Simulation summary

bulk solid AlF3 [R-3c], etch reaction AlF3(s) + 3 Htfac(g) → Al(tfac)3(g) + 3 HF(g) (tfac = trifluoroacetylacetonate) by rev-vdW-DF2//r2SCAN+rVV10 (remark: only r2SCAN+rVV10 has a lab check's verdict) -> energy of the overall reaction per atom removed 1.81 eV